Simulation summary

Au3Cu4 (space group I4/mmm) by r²SCAN -> heat of formation -0.02 eV/atom
MgZn2Zr2 (space group Cmmm) by r²SCAN -> mean net atomic charge of Mg from Bader analysis 1.30 e, mean net atomic charge of Zr from Bader analysis 0.60 e, mean net atomic charge of Zn from Bader analysis -1.25 e
AlK2NaP2 (space group Ibam) by r2SCAN+rVV10 -> Na quadrupolar coupling magnitude 3.02 MHz, highest zero-field quadrupole resonance frequency of the Na nuclei 1.66 MHz, Al-site V_zz -0.094 ×10²¹ V/m², electric field gradient asymmetry η at the aluminum nucleus 0.57, Al quadrupolar coupling magnitude 0.332 MHz, highest zero-field quadrupole resonance frequency of the Al nuclei 0.094 MHz
Co2Ni3Ir (space group C2/m) by r²SCAN -> heat of formation 0.03 eV/atom
Bi5In4 (space group C2/m) by r2SCAN+rVV10 -> unscreened Drude plasma energy 6.77 eV, minimum principal-axis bare plasma energy ħω_p,min 6.08 eV, lowest bulk plasmon energy 12.80 eV, −ε_1/ε_2 at 633 nm 2.7, solar absorptance at zero transmittance 11 %, visible transmittance T_vis at a film thickness of 10 nm 20 %
KHg2InF8 (space group P-1) by r²SCAN -> electron effective mass 0.55 mₑ
C3Cr2Si3V4 (space group C2/c) by r²SCAN -> resistivity–mean free path product along the worst axis 24.1 ×10⁻¹⁶ Ω m²
Mn2O24P6V3W (space group P1) by r2SCAN+U -> mean net atomic charge of Mn from Bader analysis 1.63 e, mean net atomic charge of V from Bader analysis 2.08 e, mean net atomic charge of W from Bader analysis 3.00 e, mean net atomic charge of P from Bader analysis 3.90 e, mean net atomic charge of O from Bader analysis -1.50 e
ScRuRhGa (space group Pmmm) by r²SCAN -> minimum Ru–Ga interatomic distance 2.67 angstrom, minimum Sc–Rh interatomic distance 2.67 angstrom
AlGa3Zn (space group P-1) by r²SCAN -> DOS(E_F) 0.31 per eV per atom
KOsF6 (space group R-3) by r²SCAN -> slope of E_g versus pressure -12.9 meV/GPa, calculated derivative of the band gap with respect to ln V 0.26 eV, calculated slope of the minimum direct gap vs. ln(V/V_0) 0.27 eV, d ln M/d ln V 0.01, K 20.4 GPa
RaCu3O4 (space group Cmmm) by HSE -> highest Cu on-site moment magnitude within atom-centered spheres 0.69 μ_B
MgPd5 (space group C2/m) by r²SCAN -> minimum Mg–Pd interatomic distance 2.76 angstrom, nearest-neighbour Pd–Pd distance 2.76 angstrom
S3SeW2 (space group P-6m2) by r2SCAN with spin–orbit coupling -> bandgap (r2SCAN, SOC included) 0.88 eV
Ca2Ni2Si (space group Fdd2) by r²SCAN -> V/N 18.6 Å3/atom
C7H16N8O4S2 (space group C2) by r2SCAN with spin–orbit coupling -> energy separation of the spin-split valence bands 0.00 meV, conduction-band spin splitting 0.00 meV
NiYZn4 (space group Pmma) by r²SCAN -> heat of formation -0.34 eV/atom
Rh3PtGa (space group C2/c) by r²SCAN -> interband part of Im ε(ω) at a photon energy of 3 eV 16, interband part of Im ε(ω) at a photon energy of 5 eV 6.3
VRuB (space group P-62m) by r²SCAN -> mean net atomic charge of V from Bader analysis 1.27 e, mean net atomic charge of Ru from Bader analysis -0.54 e, mean net atomic charge of B from Bader analysis -0.73 e
AlAuHf2 (space group Amm2) by r²SCAN -> mean Bader atomic volume of hafnium 16.7 Å3, mean Bader atomic volume of gold 27.6 Å3, mean Bader atomic volume of aluminum 16.0 Å3
Ce3N6ThU2 (space group C2/m) by HSE -> calculated band gap E_g 0.00 eV
La6P2Sb3Se (space group C2/m) by r2SCAN+rVV10 -> DOS(E_F) 0.23 per eV per atom
Sn2SrZn2 (space group I4/mmm) by r²SCAN -> DOS(E_F) 0.22 per eV per atom
As2HgO8Zr (space group C2/m) by r²SCAN -> minimum As–O interatomic distance 1.67 angstrom, minimum Hg–O interatomic distance 2.02 angstrom, minimum Zr–O interatomic distance 2.04 angstrom